Relaxed structures from a DFT study of Si on C's site next to Si on C's site in SiC (P63mc)

They can include metastable forms and reference structures, such as a clean host or a free molecule. Learned potentials proposed many of the starting structures, and made any amorphous part.

A periodic cell (C198Si202), relaxed in HSE06:
400
Lattice="15.3638 0 0 -7.6819 13.3055 0 0 0 20.1123" pbc="T T T"
Si -1.537 7.986 -0.001
Si 1.537 7.986 -0.001
Si -3.072 10.646 0
Si 0 10.646 0
Si 3.072 10.646 0
C 1.647 2.781 1.79
C 13.717 2.781 1.79
Si 0 0.016 1.876
C 3.15 0.006 1.891
C 6.169 0.006 1.883
C 9.194 0.006 1.883
C 12.214 0.006 1.891
C 4.624 2.672 1.877
C 7.682 2.669 1.879
C 10.74 2.672 1.877
C 0 5.331 1.888
C 6.152 5.327 1.88
C 9.212 5.327 1.88
C 3.101 5.358 1.874
C 12.263 5.358 1.873
C -1.537 7.986 1.886
C 1.537 7.986 1.886
C 4.606 7.97 1.879
C 7.682 7.983 1.885
C 10.758 7.971 1.879
C -3.066 10.643 1.89
C 0 10.646 1.887
C 3.066 10.643 1.89
C 6.114 10.586 1.885
C 9.25 10.586 1.885
Si 0 2.128 2.271
Si 3.092 1.79 2.511
Si 6.155 1.78 2.511
Si 9.209 1.78 2.511
Si 12.271 1.79 2.511
Si 4.619 4.445 2.51
Si 7.682 4.439 2.511
Si 10.745 4.445 2.51
Si -1.581 4.491 2.505
Si 1.581 4.491 2.505
Si -3.08 7.106 2.513
Si 0 7.103 2.516
Si 3.08 7.106 2.513
Si 6.147 7.096 2.513
Si 9.217 7.096 2.513
Si -4.59 9.719 2.514
Si 4.59 9.719 2.514
Si -1.532 9.756 2.516
Si 1.531 9.756 2.516
Si 7.682 9.752 2.527
Si -3.024 12.423 2.517
Si 0 12.42 2.516
Si 3.024 12.423 2.517
Si -5.932 12.299 2.614
Si 5.932 12.299 2.614
Si 0 1.759 4.4
C 3.148 1.771 4.412
C 6.168 1.771 4.405
C 9.196 1.771 4.405
C 12.215 1.771 4.412
C 4.619 4.439 4.407
C 7.682 4.435 4.406
C 10.744 4.439 4.407
C -1.58 4.495 4.404
C 1.58 4.495 4.404
C -3.079 7.108 4.407
C 0 7.096 4.407
C 3.079 7.108 4.407
C 6.146 7.092 4.409
C 9.218 7.092 4.409
C -4.587 9.72 4.41
C 4.587 9.721 4.41
C 7.682 9.745 4.425
C -1.531 9.753 4.408
C 1.531 9.753 4.408
C -3.055 12.412 4.412
C 0 12.413 4.409
C 3.055 12.412 4.412
C -6.054 12.306 4.485
C 6.054 12.306 4.485
Si 4.656 2.663 5.032
Si 7.682 2.662 5.03
Si 10.708 2.663 5.032
Si 0 5.321 5.026
Si 6.151 5.322 5.031
Si 9.212 5.322 5.031
Si 3.099 5.354 5.035
Si 12.265 5.354 5.035
Si -1.536 7.982 5.029
Si 1.536 7.982 5.029
Si 4.606 7.969 5.036
Si 7.682 7.97 5.036
Si 10.758 7.969 5.036
Si -3.065 10.635 5.031
Si 0 10.641 5.03
Si 3.065 10.635 5.031
Si -1.527 13.304 5.033
Si 1.527 13.304 5.033
Si 1.744 2.778 5.129
Si 13.619 2.778 5.129
Si 6.109 10.568 5.07
Si 9.255 10.568 5.069
Si 7.682 13.023 5.093
Si -4.579 13.298 5.061
Si 4.579 13.298 5.061
C 3.085 0 6.937
C 6.148 -0.001 6.919
C 9.216 -0.001 6.919
C 12.279 0 6.937
C 4.621 2.663 6.924
C 7.682 2.66 6.918
C 10.743 2.663 6.924
C 0 5.318 6.914
C 3.082 5.324 6.925
C 6.148 5.32 6.92
C 9.216 5.32 6.92
C 12.281 5.324 6.925
C -1.537 7.98 6.916
C 1.536 7.98 6.916
C 4.61 7.976 6.923
C 7.682 7.973 6.925
C 10.754 7.976 6.923
C -3.072 10.64 6.917
C 0 10.642 6.916
C 3.072 10.64 6.917
C 6.142 10.616 6.948
C 9.222 10.616 6.948
C 1.579 2.681 6.99
C 13.784 2.681 6.99
C 7.682 13.258 6.965
Si 7.682 0.887 7.548
Si -1.539 6.206 7.545
Si 1.539 6.206 7.545
Si -3.073 8.865 7.546
Si 0 8.867 7.544
Si 3.073 8.865 7.546
Si -1.535 11.529 7.545
Si 1.535 11.529 7.545
Si 1.543 0.88 7.554
Si 4.618 0.89 7.557
Si 10.746 0.89 7.557
Si 13.821 0.88 7.554
Si 6.152 3.548 7.552
Si 9.211 3.548 7.552
Si 0 3.551 7.555
Si 3.103 3.561 7.59
Si 12.261 3.561 7.59
Si 4.614 6.208 7.554
Si 7.682 6.203 7.551
Si 10.75 6.208 7.554
Si 6.144 8.851 7.565
Si 9.219 8.851 7.565
Si -4.606 11.523 7.555
Si 4.606 11.523 7.555
Si 7.682 11.495 7.589
C 1.537 0.883 9.443
C 4.613 0.889 9.445
C 7.682 0.887 9.438
C 10.751 0.889 9.445
C 13.827 0.883 9.443
C 0 3.548 9.444
C 6.149 3.548 9.442
C 9.214 3.548 9.442
C -1.538 6.206 9.437
C 1.538 6.206 9.437
C 4.612 6.208 9.443
C 7.682 6.205 9.441
C 10.751 6.208 9.443
C -3.073 8.867 9.437
C 0 8.868 9.435
C 3.073 8.867 9.437
C -4.608 11.527 9.444
C -1.536 11.53 9.436
C 1.536 11.53 9.436
C 4.608 11.527 9.444
C 3.089 3.555 9.467
C 12.274 3.555 9.467
C 6.146 8.86 9.451
C 9.218 8.86 9.451
C 7.682 11.514 9.465
Si 1.54 2.661 10.059
Si 4.618 2.661 10.071
Si 7.682 2.66 10.061
Si 10.745 2.661 10.071
Si 13.823 2.661 10.059
Si 0 5.322 10.058
Si 3.077 5.327 10.069
Si 6.147 5.32 10.063
Si 9.217 5.32 10.063
Si 12.287 5.327 10.069
Si -4.608 7.979 10.063
Si -1.536 7.981 10.056
Si 1.536 7.981 10.056
Si 4.608 7.979 10.063
Si 7.682 7.975 10.068
Si -3.071 10.641 10.058
Si 0 10.642 10.056
Si 3.071 10.641 10.058
Si 6.142 10.634 10.069
Si 9.222 10.634 10.069
Si -4.607 13.303 10.06
Si -1.534 13.304 10.059
Si 1.534 13.304 10.059
Si 4.607 13.304 10.06
Si 7.682 13.3 10.062
C -1.538 2.662 11.942
C 1.538 2.662 11.942
C 7.682 2.66 11.945
C -3.074 5.326 11.949
C 0 5.324 11.94
C 3.074 5.326 11.949
C 6.146 5.322 11.946
C 9.218 5.322 11.946
C -4.608 7.982 11.946
C -1.536 7.984 11.941
C 1.536 7.984 11.941
C 4.607 7.982 11.946
C 7.682 7.98 11.949
C -6.142 10.64 11.949
C -3.07 10.642 11.941
C 0 10.643 11.941
C 3.07 10.642 11.941
C 6.142 10.64 11.949
C -7.682 13.304 11.943
C -4.607 13.304 11.942
C -1.534 13.304 11.942
C 1.534 13.304 11.942
C 4.607 13.304 11.942
C 4.614 2.66 11.95
C 10.75 2.66 11.95
Si 0 1.774 12.565
Si 3.075 1.774 12.568
Si 6.148 1.771 12.573
Si 9.215 1.771 12.573
Si 12.289 1.774 12.568
Si -1.536 4.438 12.567
Si 1.536 4.438 12.567
Si 4.61 4.436 12.573
Si 7.682 4.434 12.573
Si 10.754 4.436 12.573
Si -3.071 7.099 12.573
Si 0 7.098 12.57
Si 3.071 7.099 12.573
Si 6.144 7.095 12.574
Si 9.219 7.095 12.574
Si -4.604 9.755 12.57
Si -1.535 9.757 12.571
Si 1.535 9.757 12.571
Si 4.604 9.755 12.57
Si 7.682 9.755 12.572
Si -6.144 12.417 12.567
Si -3.07 12.416 12.567
Si 0 12.416 12.571
Si 3.069 12.416 12.567
Si 6.144 12.417 12.567
C 0 1.776 14.452
C 3.075 1.775 14.455
C 6.148 1.772 14.461
C 9.215 1.772 14.461
C 12.289 1.775 14.455
C -1.536 4.442 14.453
C 1.536 4.442 14.453
C 4.61 4.437 14.461
C 7.682 4.435 14.462
C 10.754 4.437 14.461
C -3.071 7.101 14.461
C 0 7.1 14.46
C 3.071 7.101 14.461
C 6.144 7.098 14.463
C 9.219 7.098 14.463
C -4.603 9.756 14.456
C -1.535 9.758 14.462
C 1.535 9.758 14.462
C 4.603 9.756 14.456
C 7.682 9.757 14.459
C -6.143 12.419 14.454
C -3.068 12.416 14.455
C 0 12.417 14.462
C 3.067 12.416 14.455
C 6.143 12.419 14.454
Si 0 0.001 15.068
Si 6.147 -0.001 15.081
Si 9.217 -0.001 15.081
Si -1.538 2.668 15.064
Si 1.537 2.668 15.064
Si 4.612 2.66 15.075
Si 7.682 2.661 15.082
Si 10.751 2.66 15.075
Si -3.073 5.328 15.075
Si 0 5.327 15.075
Si 3.073 5.328 15.075
Si 6.146 5.323 15.082
Si 9.218 5.323 15.082
Si -4.607 7.985 15.081
Si -1.536 7.986 15.083
Si 1.535 7.986 15.083
Si 4.607 7.985 15.081
Si 7.682 7.984 15.081
Si -6.139 10.642 15.067
Si -3.07 10.644 15.081
Si 0 10.645 15.084
Si 3.07 10.644 15.081
Si 6.138 10.642 15.067
Si -4.602 13.303 15.067
Si 4.602 13.303 15.067
C -1.541 2.676 16.941
C 1.541 2.676 16.941
C -6.133 10.638 16.943
C 6.133 10.638 16.943
C -4.596 13.302 16.945
C 4.596 13.302 16.945
C 0 0 16.954
C 6.148 0 16.967
C 9.216 0 16.967
C 4.616 2.661 16.956
C 7.682 2.663 16.965
C 10.748 2.661 16.956
C -3.074 5.333 16.956
C 0 5.329 16.96
C 3.074 5.333 16.956
C 6.147 5.325 16.965
C 9.217 5.325 16.965
C -4.608 7.986 16.965
C -1.536 7.987 16.969
C 1.536 7.987 16.969
C 4.608 7.986 16.965
C 7.682 7.986 16.965
C -3.07 10.646 16.968
C 0 10.646 16.97
C 3.07 10.646 16.968
Si 1.561 0.9 17.544
Si 13.803 0.9 17.544
Si 7.682 11.501 17.541
Si 4.613 0.889 17.59
Si 7.682 0.889 17.594
Si 10.75 0.889 17.59
Si 0 3.555 17.573
Si 3.086 3.56 17.569
Si 6.148 3.551 17.592
Si 9.216 3.551 17.592
Si 12.278 3.56 17.569
Si -1.537 6.213 17.593
Si 1.537 6.213 17.593
Si 4.611 6.214 17.59
Si 7.682 6.213 17.595
Si 10.752 6.214 17.59
Si -3.072 8.873 17.597
Si 0 8.873 17.599
Si 3.072 8.873 17.597
Si 6.144 8.871 17.591
Si 9.22 8.871 17.591
Si -4.608 11.533 17.588
Si -1.536 11.533 17.598
Si 1.536 11.533 17.598
Si 4.608 11.533 17.588
C 1.576 0.91 19.415
C 13.788 0.91 19.415
C 3.101 3.571 19.446
C 12.263 3.571 19.446
C 7.682 11.477 19.404
C 4.615 0.891 19.484
C 7.682 0.892 19.484
C 10.749 0.891 19.484
C 0 3.554 19.465
C 6.151 3.554 19.482
C 9.213 3.554 19.482
C -1.538 6.212 19.486
C 1.538 6.212 19.486
C 4.616 6.216 19.479
C 7.682 6.214 19.485
C 10.748 6.216 19.479
C -3.073 8.873 19.489
C 0 8.872 19.491
C 3.073 8.873 19.489
C 6.143 8.869 19.483
C 9.22 8.869 19.483
C -4.609 11.534 19.486
C -1.536 11.534 19.491
C 1.536 11.534 19.491
C 4.609 11.534 19.486
Si 7.682 13.29 19.836
Si 1.573 2.689 20.042
Si 13.791 2.689 20.042
Si 3.078 0.003 20.105
Si 6.15 0.004 20.109
Si 9.214 0.004 20.109
Si 12.285 0.003 20.105
Si 4.617 2.669 20.099
Si 7.682 2.666 20.105
Si 10.747 2.669 20.099
Si 0 5.326 20.106
Si 3.084 5.334 20.099
Si 6.148 5.327 20.105
Si 9.216 5.327 20.105
Si 12.28 5.334 20.099
Si -4.611 7.984 20.106
Si 4.61 7.984 20.106
Si 7.682 7.987 20.108
Si -6.144 10.642 20.102
Si 6.144 10.642 20.102

A periodic cell (C198Si202, charge +2), relaxed in DD-r2SCAN (15.1% exact exchange):
400
Lattice="15.3472 0 0 -7.6736 13.291 0 0 0 20.0951" pbc="T T T"
Si 6.137 0 -0.002
Si 4.607 2.661 -0.001
Si 3.075 5.32 0
Si 6.14 5.319 0
Si 1.538 7.976 -0.001
Si 4.606 7.975 0
Si 7.673 7.975 -0.001
Si -3.071 10.633 -0.002
Si -0.001 10.632 -0.002
C 3.074 0.001 1.875
C 6.137 0 1.88
C -1.53 2.662 1.864
C 1.547 2.664 1.866
C 4.608 2.661 1.881
C 7.67 2.66 1.876
C 10.738 2.659 1.868
C -3.073 5.324 1.865
C 0.011 5.325 1.866
C 3.075 5.32 1.883
C 6.141 5.318 1.884
C 9.206 5.319 1.878
C -1.532 7.978 1.875
C 1.538 7.977 1.881
C 4.606 7.976 1.884
C 7.674 7.975 1.884
C 10.739 7.978 1.876
C -3.071 10.632 1.881
C -0.001 10.632 1.88
C 3.069 10.629 1.876
C 6.139 10.63 1.878
C 9.209 10.628 1.876
C -7.669 13.285 1.865
C 1.529 13.288 1.869
C 4.602 13.287 1.868
Si 0.018 1.769 2.464
Si 3.076 1.773 2.5
Si 6.139 1.772 2.505
Si 9.199 1.767 2.487
Si 12.275 1.771 2.472
Si -1.528 4.448 2.464
Si 1.541 4.434 2.498
Si 4.608 4.432 2.509
Si 7.674 4.43 2.506
Si 10.741 4.433 2.488
Si -3.07 7.1 2.488
Si 0.003 7.094 2.5
Si 3.072 7.091 2.509
Si 6.14 7.09 2.51
Si 9.208 7.089 2.506
Si -4.605 9.747 2.505
Si -1.536 9.748 2.504
Si 1.534 9.748 2.505
Si 4.604 9.747 2.506
Si 7.673 9.747 2.506
Si -6.13 12.399 2.488
Si -3.069 12.404 2.504
Si -0.004 12.403 2.501
Si 3.06 12.4 2.487
Si 6.139 12.402 2.488
C 0.032 1.766 4.338
C -1.525 4.462 4.338
C 3.078 1.771 4.392
C 6.139 1.769 4.396
C 9.192 1.76 4.37
C 12.28 1.774 4.356
C 1.541 4.434 4.392
C 4.609 4.432 4.401
C 7.676 4.428 4.4
C 10.744 4.431 4.379
C -3.07 7.11 4.372
C 0.004 7.097 4.392
C 3.073 7.093 4.401
C 6.141 7.09 4.402
C 9.209 7.087 4.401
C -4.606 9.746 4.399
C -1.537 9.749 4.395
C 1.532 9.749 4.396
C 7.673 9.748 4.401
C 4.603 9.751 4.4
C -6.121 12.395 4.372
C -3.069 12.402 4.395
C -0.009 12.4 4.391
C 3.051 12.398 4.37
C 6.14 12.406 4.379
Si -1.498 2.68 4.87
Si -3.064 5.345 4.948
Si -7.647 13.282 4.948
Si 10.722 2.642 4.954
Si 1.548 2.659 4.994
Si 4.61 2.658 5.013
Si 7.671 2.653 5.01
Si 0.008 5.328 4.994
Si 3.077 5.321 5.015
Si 6.143 5.318 5.019
Si 9.211 5.314 5.012
Si -4.605 7.977 5.012
Si -1.533 7.981 5.006
Si 1.538 7.981 5.013
Si 4.607 7.978 5.019
Si 7.674 7.975 5.018
Si -6.138 10.632 5.012
Si -3.071 10.632 5.014
Si -0.005 10.632 5.012
Si 3.063 10.633 5.01
Si 6.138 10.637 5.012
Si -4.598 13.289 5.006
Si -1.538 13.288 5.012
Si 1.52 13.283 5
Si 4.58 13.281 4.954
C -1.467 2.698 6.709
C 10.717 2.634 6.834
C -3.056 5.351 6.829
C -7.638 13.286 6.829
C 4.569 13.281 6.834
C 3.072 -0.001 6.897
C 7.673 2.65 6.9
C 1.553 2.662 6.894
C 4.613 2.657 6.901
C 0.012 5.331 6.894
C 3.08 5.323 6.904
C 6.148 5.318 6.907
C 9.217 5.309 6.908
C -4.602 7.971 6.906
C -1.534 7.978 6.897
C 1.538 7.983 6.901
C 4.609 7.982 6.907
C 7.676 7.977 6.907
C -6.142 10.637 6.906
C -3.075 10.63 6.903
C -0.011 10.629 6.899
C 3.061 10.637 6.9
C 6.136 10.645 6.908
C -1.544 13.284 6.899
C 1.513 13.279 6.889
Si 13.821 0.912 7.202
Si 12.304 3.539 7.202
Si 1.548 0.891 7.508
Si 4.606 0.886 7.527
Si 7.656 0.877 7.527
Si 10.71 0.867 7.508
Si 6.144 3.544 7.529
Si 9.206 3.532 7.519
Si 0.028 3.561 7.479
Si 3.092 3.552 7.524
Si -1.524 6.212 7.508
Si 1.553 6.219 7.524
Si 4.618 6.211 7.532
Si 7.682 6.203 7.533
Si 10.756 6.193 7.511
Si -3.069 8.861 7.527
Si 0 8.863 7.527
Si 3.072 8.866 7.529
Si 6.143 8.868 7.533
Si 9.209 8.862 7.526
Si -4.604 11.52 7.527
Si -1.543 11.515 7.53
Si 1.518 11.509 7.527
Si 4.592 11.523 7.519
Si 7.672 11.535 7.511
C 10.569 0.786 9.427
C 1.586 0.911 9.418
C 4.603 0.89 9.423
C 7.617 0.873 9.424
Si 13.621 1.098 9.369
Si 12.366 3.274 9.369
C 9.157 3.525 9.425
C 0.179 3.648 9.404
C 3.13 3.566 9.419
C 6.138 3.55 9.422
C -1.488 6.235 9.418
C 1.583 6.244 9.419
C 4.63 6.218 9.424
C 7.694 6.203 9.427
C 10.774 6.167 9.423
C -3.068 8.857 9.424
C 0.003 8.859 9.423
C 3.074 8.858 9.422
C 6.149 8.878 9.427
C 9.21 8.862 9.423
C -4.607 11.522 9.424
C -1.551 11.51 9.425
C 1.495 11.476 9.424
C 4.561 11.485 9.425
C 7.658 11.565 9.423
Si 4.629 2.66 10.049
Si 3.105 5.337 10.048
Si 6.153 5.321 10.048
Si 1.549 7.996 10.049
Si 4.614 7.985 10.048
Si 7.629 2.643 10.051
Si 1.651 2.679 10.053
Si 9.212 5.297 10.055
Si 0.076 5.407 10.053
Si -4.595 7.983 10.056
Si -1.521 8.006 10.052
Si 7.675 7.976 10.05
Si -6.128 10.637 10.056
Si -3.076 10.63 10.051
Si -0.026 10.615 10.052
Si 3.034 10.602 10.051
Si 6.123 10.646 10.055
Si 1.414 13.222 10.059
Si -4.57 13.287 10.052
Si -1.563 13.278 10.052
Si 10.5 2.489 10.166
Si -2.991 5.478 10.157
Si 4.336 13.166 10.166
Si -7.495 13.279 10.157
Si -1.087 2.917 10.414
C 7.664 2.648 11.939
C 1.549 2.663 11.941
C 4.609 2.659 11.933
C 0.011 5.327 11.941
C 3.08 5.323 11.931
C 6.145 5.317 11.931
C 9.213 5.309 11.935
C -1.537 7.974 11.938
C 1.537 7.979 11.933
C 4.608 7.98 11.931
C 7.675 7.976 11.932
C 10.742 7.97 11.935
C -3.078 10.628 11.935
C -0.014 10.624 11.937
C 3.056 10.63 11.939
C 6.134 10.641 11.935
C 9.204 10.635 11.935
C -4.606 13.29 11.938
C -1.55 13.284 11.937
C 0.015 0.006 11.995
C 10.701 2.626 12.008
C -3.057 5.327 11.995
C 1.5 13.272 11.951
C 4.555 13.271 12.008
C -1.481 2.69 12.136
Si 9.166 1.743 12.618
Si 3.088 1.77 12.577
Si 6.131 1.765 12.573
Si 12.257 1.761 12.609
Si 1.556 4.443 12.579
Si 4.613 4.432 12.565
Si 7.67 4.424 12.568
Si 10.729 4.424 12.588
Si -3.072 7.115 12.602
Si 0.007 7.107 12.577
Si 3.075 7.096 12.565
Si 6.14 7.089 12.564
Si 9.204 7.086 12.567
Si -4.608 9.745 12.57
Si -1.542 9.747 12.573
Si 1.524 9.745 12.573
Si 4.597 9.748 12.568
Si 7.669 9.745 12.567
Si -6.118 12.39 12.602
Si -3.073 12.399 12.573
Si -0.026 12.39 12.582
Si 3.023 12.383 12.618
Si 6.126 12.396 12.588
Si 0.063 1.761 12.67
Si -1.513 4.49 12.67
C 0.023 1.767 14.517
C 3.074 1.771 14.46
C 6.136 1.768 14.458
C 9.193 1.76 14.487
C 12.279 1.773 14.479
C 1.538 4.433 14.462
C 4.607 4.43 14.452
C 7.674 4.426 14.454
C 10.745 4.429 14.466
C -1.528 4.454 14.517
C -3.072 7.097 14.474
C 0.001 7.093 14.46
C 3.07 7.091 14.452
C 6.139 7.089 14.45
C 9.207 7.087 14.452
C -4.608 9.745 14.454
C -1.54 9.745 14.457
C 1.529 9.747 14.458
C 4.6 9.75 14.454
C 7.671 9.748 14.452
C -6.133 12.399 14.474
C -3.074 12.401 14.457
C -0.013 12.398 14.464
C 3.05 12.399 14.487
C 6.138 12.408 14.466
Si 3.074 -0.001 15.089
Si -1.53 2.662 15.106
Si 1.555 2.664 15.105
Si 4.608 2.66 15.081
Si 7.663 2.657 15.09
Si 10.734 2.655 15.093
Si 0.015 5.331 15.105
Si 3.077 5.321 15.079
Si 6.14 5.317 15.076
Si 9.204 5.316 15.081
Si 12.27 5.327 15.106
Si -1.534 7.98 15.089
Si 1.538 7.978 15.081
Si 4.605 7.976 15.076
Si 7.671 7.974 15.076
Si 10.736 7.978 15.085
Si -3.074 10.631 15.081
Si -0.006 10.629 15.084
Si 3.063 10.625 15.09
Si 6.136 10.63 15.081
Si 9.207 10.625 15.085
Si -1.542 13.288 15.084
Si 1.517 13.281 15.103
Si 4.597 13.286 15.093
Si 7.679 13.279 15.106
C 3.07 0.001 16.963
C 6.135 -0.001 16.961
C -1.533 2.659 16.973
C 1.543 2.663 16.973
C 4.606 2.66 16.959
C 7.668 2.659 16.965
C 10.74 2.658 16.966
C 0.008 5.322 16.973
C 3.074 5.319 16.958
C 6.139 5.318 16.956
C 9.206 5.317 16.958
C 12.273 5.32 16.973
C -1.534 7.976 16.963
C 1.537 7.975 16.959
C 4.605 7.975 16.956
C 7.673 7.974 16.955
C 10.74 7.976 16.961
C -3.072 10.632 16.959
C -0.003 10.631 16.961
C 3.068 10.628 16.965
C 6.138 10.631 16.958
C 9.207 10.63 16.961
C 1.527 13.287 16.973
C 4.602 13.289 16.966
C 7.674 13.286 16.973
Si 1.538 0.886 17.592
Si 4.605 0.888 17.59
Si 7.667 0.886 17.593
Si 10.738 0.884 17.591
Si 13.811 0.883 17.593
Si 0.005 3.548 17.594
Si 6.137 3.548 17.59
Si 9.203 3.546 17.589
Si 12.274 3.545 17.593
Si 3.078 3.55 17.592
Si -1.533 6.206 17.593
Si 1.544 6.207 17.592
Si 4.608 6.205 17.587
Si 7.671 6.204 17.586
Si 10.737 6.205 17.592
Si -3.071 8.861 17.589
Si 0.002 8.86 17.59
Si 3.071 8.858 17.59
Si 6.138 8.859 17.586
Si 9.205 8.859 17.589
Si -4.605 11.518 17.589
Si -1.537 11.518 17.589
Si 1.532 11.514 17.593
Si 4.603 11.514 17.589
Si 7.673 11.512 17.592
C 1.537 0.887 19.474
C 4.605 0.889 19.474
C 7.67 0.887 19.475
C 10.741 0.885 19.473
C 13.812 0.885 19.473
C 0.004 3.547 19.473
C 3.076 3.55 19.474
C 6.138 3.548 19.474
C 9.205 3.546 19.472
C 12.276 3.545 19.473
C -1.533 6.204 19.474
C 1.542 6.206 19.474
C 4.607 6.205 19.474
C 7.672 6.204 19.473
C 10.738 6.205 19.473
C -3.071 8.861 19.474
C 0.003 8.86 19.474
C 3.072 8.859 19.474
C 6.139 8.859 19.473
C 9.206 8.86 19.473
C -4.605 11.519 19.474
C -1.536 11.519 19.475
C 1.534 11.515 19.475
C 4.604 11.516 19.472
C 7.673 11.514 19.473
Si 3.072 0.001 20.09
Si -1.533 2.66 20.082
Si 1.543 2.663 20.085
Si 7.67 2.66 20.091
Si 10.739 2.659 20.085
Si -3.073 5.321 20.083
Si 0.007 5.322 20.085
Si 9.205 5.319 20.091
Si -1.533 7.977 20.09
Si 10.74 7.977 20.091
Si 3.069 10.629 20.091
Si 6.139 10.629 20.091
Si 9.208 10.63 20.091
Si -7.672 13.287 20.083
Si 1.53 13.289 20.086
Si 4.602 13.288 20.085
